When monoclinic Hf2ZrV2Se10 (C2/m) is calculated with PBEsol+DMFT, the largest long-lived d-shell local moment in the paramagnetic state is 1.167 μ_B and the largest instantaneous d-shell magnetic moment is 2.038 μ_B.
We ran PBEsol+DMFT on Sn_Ti in baddeleyite TiO2 (substitution level 1/8) and found that its largest long-lived d-shell local moment in the paramagnetic state is 0.043 μ_B and its largest instantaneous d-shell magnetic moment is 1.165 μ_B.
When Se_Bi in orthorhombic Sr2Ti2Bi2OF2 (Fmmm) (substitution level 1/8) is calculated with PBEsol+DMFT, the largest long-lived d-shell local moment in the paramagnetic state is 0.382 μ_B and the largest instantaneous d-shell magnetic moment is 1.537 μ_B.
We ran PBEsol+DMFT on the (100) surface plane of monoclinic MnNi4Ge (C2/m) (7.5 Å thick film) and found that its largest long-lived d-shell local moment in the paramagnetic state is 3.369 μ_B and its largest instantaneous d-shell magnetic moment is 3.557 μ_B.